Simulation summary

elementary step Ta(NH3)F2* → Ta(NH2)F2* + H* on the N-terminated (10-11) surface of ε-phase TaN | rev-vdW-DF2 (remark: this method missed its lab check) | activation barrier from the adsorbed reactant 0.69 eV
dissociation of adsorbed C2H5 into CH3CH* and H* on Al-terminated RuAl(100) | optB88-vdW//rev-vdW-DF2 (remark: the same calculation in rev-vdW-DF2 missed its lab check) | activation barrier from the adsorbed reactant 1.96 eV
CHCCC* → CHC* + C2* on Mo(321) | optB88-vdW//rev-vdW-DF2 (remark: the same calculation in rev-vdW-DF2 missed its lab check) | activation barrier from the adsorbed reactant 0.37 eV
reaction Ru(PhEt)(chd)* → Ru(cyclo[CH2CHCHCHCHCH])(PhEt)* + H* on Ru(10-15), PhEt: ethylbenzene, chd: 1,3-cyclohexadiene | r²SCAN+rVV10//rev-vdW-DF2 (remark: the same calculation in rev-vdW-DF2 missed its lab check; a bond is so stretched that an adsorbate may be little more than its pieces) | activation barrier from the adsorbed reactant 0.31 eV
splitting of adsorbed IrCl into iridium and chlorine adatoms on the (111) face of iridium already covered with 16.5 silicon atoms per square nanometer, cell cross-section 1.03 nm^2 | rev-vdW-DF2 (remark: this method missed its lab check on clean surfaces' barriers; the surface itself rearranges; the layer rearranges into a lower form than its reference; an adsorbed state may be short-lived; the layer has a lower arrangement that the search missed; the saddle has no imaginary mode on a rigid slab; counts from the reactant's rearranged layer; the top may be too high, as its layer is in a higher form than the reactant's; the layer is metastable) | activation barrier from the adsorbed reactant 0.43 eV
surface reaction CNH* → CN* + H* on the Si-terminated PtSi(011) surface (axes b < a < c) | RPBE//rev-vdW-DF2 (remark: the saddle is mainly another motion than the bond's breaking) | activation barrier from the adsorbed reactant 0.26 eV
reaction AlH(N(CH3)3)* → Al(N(CH3)3)* + H* on Al-terminated θ-CuAl2(001) | optB88-vdW//rev-vdW-DF2 (remark: the same calculation in rev-vdW-DF2 missed its lab check; the surface itself rearranges) | activation barrier from the adsorbed reactant 0.26 eV
Ti(C2H5)(CH3)Cl2* ⟶ Ti(C2H4)(CH3)Cl2* + H* at the Al-terminated (110) facet of γ-phase TiAl | optB88-vdW//rev-vdW-DF2 (remark: the same calculation in rev-vdW-DF2 missed its lab check; further bonds break past the saddle) | activation barrier from the adsorbed reactant 0.99 eV
the reaction CH2NH2* → CH2NH* + H* on Si-terminated hexagonal MoSi2(10-11) | RPBE//rev-vdW-DF2 (remark: the surface itself rearranges) | activation barrier from the adsorbed reactant 0.99 eV
the reaction SiH2CH2CHCH2* → CH2CHCH2* + SiH2* on Si-terminated IrSi(011) (axes b < a < c) | r²SCAN+rVV10//rev-vdW-DF2 (remark: the same calculation in rev-vdW-DF2 missed its lab check) | activation barrier from the adsorbed reactant 0.88 eV
decomposition of surface-bound RuH(PF3) to Ru(PF3)* and H* on Ru/Si-terminated CsCl-type RuSi (110) | r²SCAN+rVV10//rev-vdW-DF2 (remark: the same calculation in rev-vdW-DF2 missed its lab check) | activation barrier from the adsorbed reactant 0.69 eV
H-transfer step from adsorbed CNH2 to the W(110) surface, CNH2* → CNH* + H* | r²SCAN+rVV10//rev-vdW-DF2 (remark: the same calculation in rev-vdW-DF2 missed its lab check) | activation barrier from the adsorbed reactant 1.19 eV
elementary step CCN* → CN* + C* on Al3Ta(110) with Al termination | RPBE//rev-vdW-DF2 (remark: the saddle has no imaginary mode on a rigid slab; the barrier may be too low, as DFT didn't follow the whole path) | activation barrier from the adsorbed reactant 2.29 eV
O-transfer step from adsorbed HCOO to the Cu(111) surface, HCOO* → HCO* + O* | r²SCAN+rVV10//rev-vdW-DF2 (remark: the same calculation in rev-vdW-DF2 missed its lab check) | activation barrier from the adsorbed reactant 1.92 eV
the reaction Mo(NH)Cl2* → MoNCl2* + H* on Mo/N-terminated β-Mo2N(001) | RPBE//rev-vdW-DF2 (remark: the barrier may be too low, as DFT didn't follow the whole path) | activation barrier from the adsorbed reactant 0.87 eV
splitting of chemisorbed TiCl4 into adsorbed TiCl3 and a chlorine adatom on Si-terminated C54-type TiSi2(111) | r²SCAN+rVV10//rev-vdW-DF2 (remark: the same calculation in rev-vdW-DF2 missed its lab check) | activation barrier from the adsorbed reactant 0.24 eV | energy of the transition state relative to the gas-phase reactant -0.52 eV